Q: What does DFT (r2SCAN) give for an O atom (bonded to 3 In and 1 Ga; 3.80 Å from the defect) at interstitial H (charge -1; as a hydroxyl; nearest metals Zn at 2.4 Å, Zn at 2.5 Å, In at 2.6 Å, Zn at 3.0 Å and Ga at 3.4 Å) in InGaZnO4 in the amorphous phase (remark: such values missed their lab check; a learned potential made the glass; metals trap two of the electrons, and in HSE06 such forms are almost never as stable as charge +1)?
A: The ¹⁷O quadrupolar coupling constant C_Q is 3.70 MHz and the η (EFG) is 0.81.